Simulation summary

| Formula | Symmetry | System | Functional | Mean initial-state estimate of the C 1s binding energy [eV] | Range of the initial-state estimates of C 1s over the sites [eV] |
|---|---|---|---|---|---|
| C₂Sc₃ | C2/m | element: C | r²SCAN, initial state alone | 281.99 | 0.46 |